Computed values

| crystal | theory | remark | result |
|---|---|---|---|
| crystalline NbC on amorphous Al2O3 with 7 O/nm² between them | r2SCAN | a learned potential made the glass | metal work function after separation from the dielectric 5.182 eV |
| Pt2B(0001) grown on tetragonal HfO2(001) | r2SCAN+rVV10 | - | minimum interfacial distance 2.09 Å; interface dipole Δ 0.53 eV |
| TiAl3(101) grown on Ba2ZnAs2(110) | r2SCAN+rVV10 | this method failed a lab check: work of separation | work of separation per unit area 0.89 J m⁻² |
| P4/nmm WO3(001) on R-3m SrCN2(01-12) | r2SCAN+rVV10 with HSE06 band edges | - | valence band offset E_v(WO3) − E_v(SrCN2) -1.80 eV; conduction band offset E_c(WO3) − E_c(SrCN2) -4.55 eV |